Compound, Space group, System, Method, Remark, Result, measured
monoclinic SnHf₃O₈, P2, -, DFT-r2SCAN, -, "electronic permittivity 4.32; lowest optical vibration at Γ 109 cm⁻¹; highest vibration at Γ, with the longitudinal shift 774 cm⁻¹; mean frequency of the polar vibrations 244 cm⁻¹", -
monoclinic Cu₃Pd₄, C2/m, (112) face, DFT-r2SCAN, -, surface energy 1.51 J/m2, -
VO₂(B), C2/m, -, DFT-r2SCAN, -, formation energy -2.64 eV/atom, "VO2 (monoclinic, P21/c): formation enthalpy = -718 kJ/mol (298 K)"
rhombohedral SnP₂S₆, R3, -, "AMSET without the carriers' screening of phonons (r²SCAN's bands fitted to HSE06's, with spin-orbit coupling)", -, share of polar phonons in the pure crystal's scattering of holes at 900 K 95 %; ratio of the best axis's peak power factor with holes at 900 K by AMSET to the worst axis's at that doping 8.0; peak power factor with holes at 900 K by AMSET along the best axis 10.5 μW/(cm K²); conductivity with 10¹⁹ holes per cm³ at 900 K by AMSET 2 S/cm; mobility with 10¹⁹ holes per cm³ at 900 K by AMSET 2 cm²/(V s), -
orthorhombic V₃B₄, Immm, -, DFT-r2SCAN, -, phonon-limited resistivity at 300 K along the best direction 8.73 μΩ cm, -
rhombohedral GaCdSbS, R3m, -, "AMSET without the carriers' screening of phonons (r²SCAN's bands fitted to HSE06's, with spin-orbit coupling)", -, mobility of holes at 600 K by AMSET 128 cm²/(V s); peak power factor with holes at 600 K by AMSET 9.1 μW/(cm K²); Seebeck coefficient with 10¹⁹ holes per cm³ at 600 K by AMSET 248 μV/K; peak figure of merit with holes at 600 K for an assumed lattice 0.42; mobility of holes at 600 K by AMSET along the second-best axis 187 cm²/(V s); rate at which polar phonons scatter holes in the pure crystal at 600 K 52.3 per ps, -
orthorhombic CdTmCsTe₃, Cmcm, -, r²SCAN+rVV10, -, formation energy -1.28 eV/atom, -
Sc2IrO6, P42/mnm, -, Boltzmann equation in r²SCAN, without scattering by spins, ratio of the best direction's lattice thermal conductivity to the worst's at 300 K by the Boltzmann equation in r2SCAN 1.06; lattice thermal conductivity in its worst direction at 300 K by the Boltzmann equation in r2SCAN 13.27 W/(m K); mean lattice thermal conductivity at 300 K by the Boltzmann equation in r2SCAN 13.55 W/(m K), -